crystal & space group & system & functional & remark & result & measured \\
\hline
cubic perovskite RbZnF3 & Pm-3m & +2% biaxial strain in the (110) plane & GGA-PBEsol & doubtful & hole effective mass m$_h$* harmonically averaged over directions 1.232 mₑ & - \\
TiO$_2$ (titanium dioxide) & Fd$\bar{3}$m & -1.2% biaxial strain in the (001) plane & GGA-PBEsol & doubtful & hole effective mass m$_h$* harmonically averaged over directions 1.270 mₑ & unstrained TiO2 (anatase, I41/amd): hole mass 0.8 m_e (298 K) \\
Ga$_4$As$_3$P & Cm & -2% biaxial strain in the (001) plane & LDA & - & hole effective mass m$_h$* harmonically averaged over directions 0.144 mₑ; strain energy 8.408 meV atom⁻¹; mean in-plane stress (negative in compression) -3.203 GPa & - \\
NiBi$_2$SiO$_6$ & R3 & - & r²SCAN & doubtful & hole effective mass m$_h$* harmonically averaged over directions 2.151 mₑ & - \\